Compound; Symmetry; Functional; Result
Ag2SnSe2Te; #36; DFT-PBEsol; lowest optical phonon at the zone centre (negative if imaginary) 20.37 cm⁻¹
AlNbO4; #216; DFT-r2SCAN; mean electron mass 2.38 electron masses